With DFT (r2SCAN), we obtain for an O atom (bonded to 3 Ga; 3.62 Å from the defect) at an O vacancy holding one H (charge -1; as H on metal; the missing O was bonded to 3 Ga; nearest metals Ga at 1.7 Å, Ga at 1.9 Å, Ga at 2.1 Å, Ga at 3.1 Å and Ga at 3.3 Å) in amorphous-phase Ga2O3 (remark: such values missed their lab check; a learned potential made the glass; metals trap two of the electrons; includes a lasting rearrangement of the glass) an electric quadrupole coupling constant C_Q of the O-17 nucleus of 5.81 MHz and an EFG tensor asymmetry of 0.52.

With hybrid DFT (HSE06), we obtain for a defect pair of yttrium on the hafnium site and carbon on the oxygen site (YHf–CO) in monoclinic hafnium oxide (space group P21/c) (charge 0, spin 1/2, on the O site with 3 Hf at a mean 2.08 Å, about C1 symmetry, nucleus: Hf with 7 O at 2.04 to 2.24 Å, 3.15 Å from the atom with the most spin) a ∫(ρ↑ − ρ↓) dV over the atom's Voronoi cell of 0.009 electrons, an integrated s spin density inside the atomic PAW sphere of 0.001 electrons, a spin-up minus spin-down p occupation in the atom's PAW sphere of 0.001 electrons and a d-projected spin magnetization within the atom's PAW sphere of 0.008 electrons.

Calculations on a defect pair of silicon on the aluminum site and hafnium on the aluminum site (SiAl–HfAl) in theta-alumina (space group C2/m) (charge -1, spin 1/2, on the Al site with 4 O at a mean 1.77 Å and the Al site with 6 O at a mean 1.93 Å, about Cs symmetry, nucleus: Al with 4 O at 1.76 to 1.81 Å, 2.98 Å from the atom with the most spin, mean of 2 alike) with DD-PBE0 on HSE06 geometries yield a ²⁷Al nuclear quadrupole coupling constant (NQCC) of -5.58 MHz and a ∫(ρ↑ − ρ↓) dV over the atom's Voronoi cell of 0.162 electrons.

With PBEsol + non-self-consistent spin-orbit coupling on rescaled r²SCAN geometries, we obtain for trigonal Pt-Al compound Pt2Al3 (space group P-3m1) (remark: not checked against measurements) a bulk Sharvin conductance per unit area in the [10-10] direction at 300 K of 0.474 ×10¹⁵ S/m².

Calculations on scission of the In-O linkage in In(OH)2(H2O)-OSn(OH)3, a cluster model for an oxide containing In, Ga, Zn or Sn such as IGZO or ITO, by the HF2⁻ anion in water (3 additional explicit H₂O, etchant at 1 mol L⁻¹, path starting with binding of the new group at the metal center) with B3LYP-D4/C-PCM (remark: this method missed its lab check; the metal has fewer neighbors than in many solids, so may react far more easily than its film; the metal may hold too few waters; ωB97M-V's barriers on metals are below measured ones; forms with a further bridge, which can be much lower, were left out) yield a ΔG(lower → upper point) at T = 25 °C using the barrier-determining pair from ωB97M-V of 53.5 kJ mol⁻¹.

With hybrid DFT (HSE06), we obtain for N replacing O near the interface of an amorphous SiO2 layer on amorphous InGaZnO4 (1.3 Å from interface 1 in a-InGaZnO4, coordinated by 1 Ga and 2 In) (remark: one site in one model; a metastable level; the glass itself may hold the carrier; includes a wider rearrangement of the stack; not converged with the cell's size; this method missed its lab check) an E(+3/+2) − E_V, with E_V of amorphous InGaZnO4 of 1.83 eV, a conduction band minimum of amorphous InGaZnO4 minus the (+3/+2) charge transition level of 0.79 eV, an E(+3/+2) − E_V, with E_V of amorphous SiO2 of 2.21 eV, a conduction band minimum of amorphous SiO2 minus the (+3/+2) charge transition level of 5.27 eV, an E(+2/+1) − E_V, with E_V of amorphous InGaZnO4 of 1.95 eV and a conduction band minimum of amorphous InGaZnO4 minus the (+2/+1) charge transition level of 0.68 eV.

With DFT (r2SCAN), we obtain for an O atom (bonded to 1 In and 2 Ga at 1.88 to 2.16 Å) in amorphous In-Ga-Zn oxide (In:Ga:Zn = 1:1:2) (defect-free, quenched sample 8) (remark: such values missed their lab check; a learned potential made the glass) an electric quadrupole coupling constant C_Q of the O-17 nucleus of 6.50 MHz and an EFG tensor asymmetry of 0.55.

Calculations on Be on B's site next to C on N's site in BN (space group F-43m) (charge -1, spin 1/2, about C3v symmetry, nucleus: B with 4 N at 1.55 to 1.57 Å, 3.83 Å from the atom with the most spin, mean of 3 alike) with hybrid DFT (HSE06) (remark: in a test radical the isotropic part was over 25% off the all-electron value) yield a principal ¹¹B hyperfine coupling constant of smallest magnitude of 2.26 MHz, an intermediate-magnitude principal value of A(¹¹B) of 2.29 MHz, a ¹¹B hyperfine tensor eigenvalue of largest magnitude of 5.26 MHz and a core contribution to A_iso(¹¹B) of -0.50 MHz.

With optB88-vdW//rev-vdW-DF2, we obtain for the reaction TiCpCl3* → TiCl3* + (Cp)* on Al-terminated γ-TiAl(110) precovered with 5.8 C2H5 per nm² (supercell area of 1.37 nm²) (remark: the same calculation in rev-vdW-DF2 missed its lab check on clean surfaces' barriers; the surface itself rearranges; the layer rearranges into a higher form than its reference, and a lower one may exist; may include a further rebuilding of the surface; only an estimate, as no saddle converged; it binds differently on the clean surface; the clean surface's value is doubtful) a ΔΔE_TS (covered − clean, each vs. gas phase) of 3.07 eV.

Calculations on the aqueous cleavage of the Si-O bond of Si(OH)3-OSn(OH)3 (a cluster model of a silicate of Sn) by HF (3 further explicit waters, etchant at 1 mol/L, associative path) with r²SCAN-D4/SMD//B3LYP-D4 (remark: this method missed its lab check; the metal has fewer neighbors than in many solids, so may react far more easily than its film; the metal may hold too few waters; forms with a further bridge, which can be much lower, were left out) yield a Δ‡G at 25 °C (greatest increase from the reactants or any preceding local minimum) of 39.6 kJ mol⁻¹ and a log₁₀(k_TST/s⁻¹) per bond (25 °C, [etchant] = 1 M) of 5.8.

Calculations on diamond(100)-(2×1), with one H on each dimer atom, after adsorbing 1.0 HCl per nm² (1.01 nm² cell) with r²SCAN+rVV10 (remark: a rebuilt layer, which a real surface needn't reach; from a provisional projection) yield a ⟨ICOHP⟩ of intact C–C back bonds, before modification, surface C sites taking up 1 added Cl of -10.07 eV and an ICOHP_avg,after of retained C–C back bonds for surface C coordinated by 1 added Cl of -10.03 eV.

With RPBE//rev-vdW-DF2, we obtain for the reaction Ti(CH3CH(CH3)O)4* + H* → Ti(CH3CH(CH3)O)3* + CH3CH(CH3)OH* on Si-terminated C54-TiSi2(111) precovered with 13.2 H per nm² (supercell area of 1.82 nm²) (remark: the surface itself rearranges; the layer rearranges into a lower form than its reference; the layer has a lower arrangement that the search missed; the layer rearranges into a higher form than its reference, and a lower one may exist; the search may have missed a lower arrangement of the layer; may include a further rebuilding of the surface; the barrier may be too low, as DFT didn't follow the whole path) an energy barrier measured from the isolated adsorbed reactants of 1.81 eV.

With DFT (r2SCAN), we obtain for diffusion of the interstitial C along the coincidence interface of C54 TiSi2(001) with Ti-terminated TiN(111) (matched at 7:19 surface cells, rotated by 4.2°, TiN strained by -3.1% and -3.6%, with a the shortest axis and c the longest) (remark: this method missed its lab check; an idealized interface; the host has moments that may be an artifact; not relaxed in its magnetic state; the interface was relaxed in a higher electronic state) an E_segr vs the same defect in bulk TiSi2 (<0 = bound) of -2.47 eV.

With PBEsol ΔSCF on r²SCAN+rVV10 geometries, we obtain for a C atom (in C2H5Zn; bonded to 3 H and C) of the adsorbed product of the step O-H* + ZnEt2 → O-ZnEt* + C2H6 on hydroxyl-terminated monoclinic ZrO2 (-111) (terminal OH: 2.3 nm⁻², bridging OH: 2.3 nm⁻², H2O: 2.3 nm⁻²) (surface concentration Γ = 0.75 nm⁻²) (remark: its lab check passed, but had no case like this; the product may have lower forms) a C 1s core-level binding energy (CLBE, from the surface's pre-adsorption vacuum level, aligned to one measured peak) of 289.40 eV.

With RPBE on r²SCAN geometries, we obtain for interstitial V in amorphous Ru37Ta37N26 (relaxed from the largest voids, site-averaged) (remark: not checked against measurements; a learned potential made the glass) a formation energy in the V-rich limit (bulk V reference) of -0.10 eV.

Calculations on the ligand transfer F* + SOCl2 → Cl* + SOFCl, which hands Cl to a top Li atom (originally bonded to 5 F) on LiF(100) (1.18 nm² cell) with rev-vdW-DF2//r²SCAN+rVV10 (remark: not checked against measurements) yield a reactant adsorption energy before reaction (negative means binding) of -0.32 eV, an energy change of reaction, separated reactants to products after desorption of 0.38 eV, a ΔE from separated reactants to adsorbed products, prior to desorption of 0.04 eV and a product desorption energy of 0.34 eV.